| formula | space group | case | measured | functional | Hill-averaged shear modulus GH [GPa] | modulus of elasticity (Hill average) [GPa] | single-crystal elastic constant C11 [GPa] | single-crystal elastic constant C12 [GPa] | single-crystal elastic constant C44 [GPa] | Poisson's ratio (Voigt–Reuss–Hill average) |
|---|---|---|---|---|---|---|---|---|---|---|
| PbSe | Fm-3m | on the lattice of BaSe | unstrained PbSe (rock salt, Fm-3m): shear modulus 25.3 GPa (ultrasonic sound velocity), Young's modulus 65.2 GPa (ultrasonic sound velocity), Poisson's ratio 0.29 (ultrasonic sound velocity) | PET-OMAD-S (machine-learned potential) | 14.80 | 33.83 | 39.02 | 4.16 | 13.27 | 0.143 |